At the r²SCAN linear response level, RbVF4 (rubidium vanadium fluoride) (P4/mmm) shows a Weiss temperature from linear-response exchange parameters of -86 K.
At the DFT-HSE06 level, RbPaF6 (rubidium protactinium fluoride) (Cmme) shows a theoretical min. direct gap of 6.47 eV.
At the DFT-PBE level, intermetallic Ba2Ni3 (P-3m1) shows a net magnetization of 0.0 μ_B/atom.
According to G0W0@r²SCAN, before the exciton, MgPH2Br (P2221) has a theoretical G₀W₀ quasiparticle gap (excitonic effects neglected) of 5.67 eV.